{"compound": "β-Si3N4", "space_group": "P63/m", "system": "P on Si's site next to interstitial H, net spin 1 μB at charge +1 and 0 μB at charge 0", "method": "HISS + one-dimensional multiphonon theory with HSE06 coupling", "remark": "it has rearranged away from the named sites; one charge is never the lowest (negative U); such values missed their lab check badly, and real capture can be far faster", "direct multiphonon-emission cross section for valence-band hole capture at 300 K, q = 0 [cm²]": 2.5e-16}
{"compound": "Si", "system": "Ta_i, overall spin moment 2 μB when the defect charge is +1, 1 μB when it is 0", "method": "DD-r2SCAN + one-dimensional multiphonon theory with HSE06 coupling", "remark": "the spin is unsure; from an extrapolated curve; other routes probably dominate; such values missed their lab check badly, and real capture can be far faster", "σn(T = 300 K) for direct multiphonon capture of an electron at a defect of charge +1 [cm²]": 1.3e-20, "direct multiphonon-emission cross section for valence-band hole capture at 300 K, q = 0 [cm²]": 2.3e-23}
{"compound": "cubic In2O3", "system": "Cr_In, In site with 6 O ligands, mean bond length 2.18 Å, net spin moment 2 μB when the charge is +1 and 3 μB when it is 0, metastable geometry at charge +1", "method": "HISS + one-dimensional multiphonon theory with HSE06 coupling", "remark": "the host also self-traps holes; from an extrapolated curve; near or past the s-wave limit, so it only shows fast capture; such values missed their lab check badly, and real capture can be far faster", "direct multiphonon-emission cross section for valence-band hole capture at 300 K, q = 0 [cm²]": 1.9e-14}
{"compound": "OZn", "system": "N_i, overall spin moment 2 μB when the defect charge is +1, 1 μB when it is 0", "method": "HISS + one-dimensional multiphonon theory with HSE06 coupling", "remark": "such values missed their lab check badly, and real capture can be far faster", "direct multiphonon-emission cross section for valence-band hole capture at 300 K, q = 0 [cm²]": 1.7e-19}